Calculated properties

- InP(110) slab with 0.7 HF per nm² adsorbed on its originally bare surface, 1.47 nm² cell: r²SCAN+rVV10 (remark: from a provisional projection) arithmetic mean of the H-P ICOHP over added H atoms bonded to 1 P -6.45 eV, mean BO(H–P) by ICOBI, added H bonded to 1 P 0.96